First-principles data

Calculations on SrZn3O4 (R-3m) with GGA-PBE yield a heat of formation of -1.77 eV/atom. Calculations on Mg2AsI (R3m) with DFT-LDA (remark: doubtful: it includes the strain energy of another functional's geometry) yield a heat of formation of -0.71 eV/atom. With PET-MAD-S 1.6 (machine-learned potential), we obtain for ReMo3SSe7 (P3m1) (remark: doubtful: it includes the strain energy of another functional's geometry) a heat of formation of -0.60 eV/atom. With DFT-LDA, we obtain for Ta3PbS6 (P63/mcm) a heat of formation of -1.23 eV/atom. Calculations on PbCd3Se4 (Cm) with PBE+D3(BJ) (remark: doubtful: it includes the strain energy of another functional's geometry) yield a heat of formation of -0.47 eV/atom. Calculations on CuCd2ZnO4 (P3m1) with GGA-PBE yield a heat of formation of -0.87 eV/atom. With GGA-PBE, we obtain for MgZnSi2O6 (R3) (remark: doubtful: it includes the strain energy of another functional's geometry) a heat of formation of -2.36 eV/atom. With PET-OMat-S (machine-learned potential), we obtain for TaCoCu (Cmcm) a heat of formation of -0.01 eV/atom. Calculations on Sr2Hg4CdIn (R-3m) with PET-MAD-S 1.6 (machine-learned potential) yield a heat of formation of -0.44 eV/atom. Calculations on defect chalcopyrite CdGa2Se4 (I-4) with GGA-PBE yield a heat of formation of -0.63 eV/atom. Calculations on Co5Pd (Amm2) with SCAN (remark: doubtful: it includes the strain energy of another functional's geometry) yield a heat of formation of 0.03 eV/atom. With LAK, we obtain for TaHfCN (R3m) a heat of formation of -1.20 eV/atom. Calculations on CuAsSe2 (R3m) with SevenNet-0 (machine-learned potential) (remark: doubtful: it relaxed to a cell whose proportions differ from the given one's by over 8%) yield a heat of formation of -0.03 eV/atom. Measurements on CuAsSe2 (phase not stated) find a formation enthalpy of -73.8 kJ/mol, or -0.191 eV/atom (298 K, EMF). Calculations on Ti3PtSi4 (Pm) with GGA-PBE (remark: doubtful: it includes the strain energy of another functional's geometry) yield a heat of formation of -0.58 eV/atom. With GGA-PBE, we obtain for HfGe2 (Fddd) (remark: doubtful: it includes the strain energy of another functional's geometry) a heat of formation of -0.45 eV/atom. With PET-OMat-S (machine-learned potential), we obtain for GeSe (P63/mmc) (remark: doubtful: it includes the strain energy of another functional's geometry) a heat of formation of -0.16 eV/atom. In experiments on GeSe (Pnma), the formation enthalpy is -50.3 kJ/mol, or -0.261 eV/atom (298.15 K, fluorine combustion calorimetry). With GGA-PBE, we obtain for C15 TaV2 (Fd-3m) a heat of formation of -0.11 eV/atom. With GGA-PBE, we obtain for GaAlNAs (P3m1) a heat of formation of -0.21 eV/atom. Calculations on CsTe2O6 (Fd-3m) with MACE-MPA-0 (machine-learned potential) yield a heat of formation of -1.37 eV/atom. With RPBE, we obtain for ordered Cd0.5Zn0.5O (P4/mmm) a heat of formation of -1.18 eV/atom. Calculations on Ta2Nb2TiMoN6 (P-6) with TPSS (remark: doubtful: it includes the strain energy of another functional's geometry) yield a heat of formation of -1.13 eV/atom. With MACE-MPA-0+D3(BJ) (machine-learned potential), we obtain for Cu2InGaO4 (P-3m1) a heat of formation of -1.33 eV/atom. Calculations on KCaI3 (P4/mbm) with r²SCAN yield a heat of formation of -1.90 eV/atom. With GGA-PBE, we obtain for rock-salt TlCl (Fm-3m) a heat of formation of -1.04 eV/atom. Experimentally, TlCl (Pm-3m) has a formation enthalpy of -204.1 kJ/mol (298 K).